First-principles data

With PBE, we obtain for Ni$_5$S$_8$ (C2/m) ((001) biaxial strain, ε = +2%) a cell volume per atom of 16.0 Å^3/atom.

With GW (G0W0@PBE), we obtain for titanium orthosilicate (Cmmm) (ε = +2% along [001], all other strain components zero) a calculated E$_{gap}$ of 2.65 eV.

Calculations on Pb2SO5 (C2/m) (-1% biaxial strain in the (001) plane) with PW91 yield a calculated E$_{gap}$ of 3.21 eV.

With rev-vdW-DF2, we obtain for AlBN2 (Cm) a unit-cell edge length a of 13.48 Å, a b-axis length of 2.716 Å, a c of 7.034 Å, a crystal density of 2.908 g/cm³, an average nearest-neighbor distance ⟨d$_{NN}$⟩ of 1.593 Å and a β (conventional cell) of 118.9 °.